Simulation summary

Crystal	Space group	System	Functional	Defect's formation energy in mid-gap, under the growth that favours it [eV]
orthorhombic silver thioarsenate	Pmn21	P replacing S	the study of a defect (r2SCAN, against HSE06's band edges)	2.13